DFT results

Compound  Case  Functional  Remark  Result
a-InGaZnO4 (cooling rate 270 K/ps)  O atom (bonded to 3 Ga; 3.73 Å from the defect) at interstitial H (charge +1; as a hydroxyl; nearest metals Ga at 2.5 Å, Ga at 2.6 Å, Ga at 2.7 Å, In at 2.8 Å and Zn at 2.8 Å)  r²SCAN  such values missed their lab check; a learned potential made the glass  nuclear quadrupole coupling constant C_Q of ¹⁷O 5.59 MHz; quadrupolar asymmetry parameter ηQ 0.15
removal of one oxygen atom from an isolated SnOF molecule to leave SnF  -  ωB97M-V//ωB97X-D3(BJ)  not checked against measurements  D_0 3.43 eV
zinc-blende AsGa  Sb-on-Ga substitution (Sb(Ga)), net charge +2 per defect, number density 1 x 10^20/cm^3, scattering by free charge carriers excluded  r2SCAN + T-matrix and Boltzmann transport  this method missed its lab check on dopants that give free carriers; the defect's scattering is probably a little low; the change in the bonds probably reaches beyond the atoms calculated  reduction in lattice thermal conductivity at 300 K 23 %; 300 K thermal resistivity rise due to defects 7.0 m K/kW
the reactant complex of the gas-phase ligand exchange Ga(CH3)3 + Al(CH3)2Cl → Ga(CH3)2Cl + Al(CH3)3  singlet  PBE0-D3(BJ)//ωB97X-D3(BJ)  not checked against measurements  enthalpy change from the free reactants at 298 K -67.3 kJ/mol
gaseous IrCp(OH2)⁻  quartet, in loosely held pieces, anion of: aqua(cyclopentadienyl)iridium  B2GP-PLYP-D3(BJ)//ωB97X-D3(BJ)  -  ΔEel(quartet → doublet) 0.10 eV
bare copper(111)  reaction RuCp2 → Ru(C5H5)* + C5H5* (RuCp2 = bis(cyclopentadienyl)ruthenium), surface cell area 0.88 nm², p = 10 Pa  transition-state theory on rev-vdW-DF2//r2SCAN+rVV10  this method missed its lab check on sticking probabilities; the saddle may be that of another motion; with estimated vibrations  log10(r_net / s⁻¹) per site at 150 °C, competing reactions neglected -24.0; log10(r_net / s⁻¹) per site at 250 °C, competing reactions neglected -19.4; log10(r_net / s⁻¹) per site at 350 °C, competing reactions neglected -16.2; log10(r_net / s⁻¹) per site at 450 °C, competing reactions neglected -13.8
clean (0001) surface of cobalt  surface Co atom (bonded to 9 Co, and to Si and Cl of the adsorbate; 0.2 Å above the adsorbate-free surface's top heavy atom) beside reacted Si(nPr)Cl3 (split into C3H7ClSi (on Co) and 2 × Cl (on Co)), at a coverage of 1.19/nm²  r2SCAN+rVV10  other products may be lower  smallest bond length d(Co–Co) 2.40 Å; maximum Co–Co bond length 2.54 Å; bond length between surface Co and adsorbate Si 2.34 Å; bond length between surface Co and adsorbate Cl 2.40 Å
the gas-phase dissociative electron attachment e⁻ + MoCl6 → MoCl5 + Cl⁻  -  ωB97M-V//ωB97X-D3(BJ)  not checked against measurements; far from the other functionals  thermodynamic threshold energy at 0 K -2.66 eV
amorphous SiO2 with 4.1 OH per 100 Å² of surface  reaction [C2F3O2]* + MoO2Cl2 → Cl* + [C2F3O2]MoO2Cl at a full inhibitor layer of CF3COOH (bound by CF3COOH + OH* → C2O2F3* + H2O; 3.4 per nm²), less one molecule per cell,, 1.45 nm² of surface per supercell  HSE06-D3(BJ)//r2SCAN+rVV10  not checked against measurements; one patch of a glass that a learned potential made; the slab has a lower form  reaction energy from the separated reactants to the adsorbed products 0.06 eV; overall reaction energy, separated reactants to separated products 0.43 eV
the CsCl-type RuAl(110) / 7 atomic planes of N-terminated rock-salt TaN(111) / CsCl-type RuAl(110) junction  listed from the bottom up, matched at 8:12:8 surface cells, strained by up to 3%, each crystal's close-packed rows turned from the last one's by 7° then 7°  r2SCAN + Landauer transport  this method missed its lab check on sharp joins of pure metals; an idealized interface; a layer is distorted or partly rebuilt; it has moments that may be an artifact  RA product 4.88 fΩ m²; electron reflection coefficient R (mean) 86.9 %; area-normalized Landauer conductance 0.1779 ×10¹⁵ S/m²
reaction Ni(tmeda)Cl2* + SiI3* → Ni(tmeda)Cl* + SiClI3* on Si-terminated NiSi2(111)  tmeda: tetramethylethylenediamine  r2SCAN+rVV10//rev-vdW-DF2  the same calculation in rev-vdW-DF2 missed its lab check; the path may rise further; only an estimate, as no saddle converged  ΔE‡ from the separately adsorbed reactants 1.00 eV
Cl-covered cubic TaN(100) at a coverage of 7.8 Cl atoms/nm², starting from the clean surface  removal of one surface atom as TaCl(g), periodic surface cell, 0.77 nm² in area  RPBE//r2SCAN+rVV10  not checked against measurements; an upper bound; r2SCAN+rVV10's magnetism here may be an artefact; the starting surface has a lower form  removal energy at the easiest site found, with any ligands taken from the surface 6.02 eV